Simulation summary

Crystal, Symmetry, System, Theory, Result
PbBi, C2/m, -1.6% biaxial strain in the (001) plane, DFT-PBE, d_max from Pb to its first coordination shell 3.397 angstrom; relative change in the (001) interplanar spacing 3.667 %
Pb5SnS4Se2, C2/m, -3% uniaxial strain along [010], DFT-PBE, d_max from Pb to its first coordination shell 3.080 angstrom; average transverse strain 0.925 %
LiLaPbP2, Pmmm, -, DFT-PBE, d_max from Pb to its first coordination shell 2.971 angstrom
Pb3F5I, Cmc21, at 3 GPa, DFT-PBEsol, d_max from Pb to its first coordination shell 2.963 angstrom; volumetric strain -6.250 %